Simulation summary

## Ca2Ir3Si5 (C2/c)
r²SCAN results
formation energy: -0.86 eV/atom

## Ca2Ir2Al (Immm)
r²SCAN results
imaginary part of the interband dielectric function at 0.5 eV: 29
imaginary part of the interband dielectric function at 0.75 eV: 21
imaginary part of the interband dielectric function at 1 eV: 16
imaginary part of the interband dielectric function at 1.25 eV: 20
imaginary part of the interband dielectric function at 1.5 eV: 12
imaginary part of the interband dielectric function at 2 eV: 14

## C11H14BrKN4O2Pt (C2/m)
r2SCAN+rVV10 results
mean atoms-in-molecules (AIM) basin volume for K: 20.4 Å^3
mean atoms-in-molecules (AIM) basin volume for Pt: 23.9 Å^3
mean atoms-in-molecules (AIM) basin volume for C: 8.9 Å^3
mean atoms-in-molecules (AIM) basin volume for O: 14.5 Å^3
mean atoms-in-molecules (AIM) basin volume for N: 11.5 Å^3
mean atoms-in-molecules (AIM) basin volume for H: 6.5 Å^3

## EuBe2(BO3)2 (Fddd)
r2SCAN shifted to the HSE06 gap results
n (E ∥ a, λ = 589 nm): 1.65
refractive index at 589 nm for light polarized along b: 1.69
refractive index along the c axis at 589 nm: 1.70

## V12PdPt3 (Pmmm)
r²SCAN results
cell volume per atom: 13.8 Å^3/atom

## La2AuGa7 (P4mm)
r²SCAN results
remark: metallic, and in good metals electrons carry most of the heat
Pugh ratio (K/G): 2.33
longitudinal wave velocity: 4.02 km s⁻¹
sound velocity v_T (shear mode): 2.10 km s⁻¹
mean acoustic wave velocity: 2.35 km s⁻¹
Debye temperature: 256 K
κ_L,min: 0.61 W/(m K)

## Nb3BrCl7 (Cm)
r2SCAN+rVV10 results
occupation n_4d per Nb atom: 3.7
mean energy of the filled niobium 4d states measured from the valence band edge: -3.41 eV
occupation n_4p per Br atom: 5.0
mean energy of the filled bromine 4p states measured from the valence band edge: -5.53 eV
occupation n_3p per Cl atom: 5.3
mean energy of the filled chlorine 3p states measured from the valence band edge: -4.95 eV

## ZnGaAlTe4 (I-4)
r2SCAN+rVV10 shifted to the HSE06 gap results
static refractive index n(0): 2.85
high-frequency relative permittivity: 8.11
index of refraction n for 589 nm light: 3.27
zero-frequency electronic birefringence Δn(0): 0.018
Δn(589 nm): 0.058
direct absorption edge (α = 1 μm⁻¹): 2.12 eV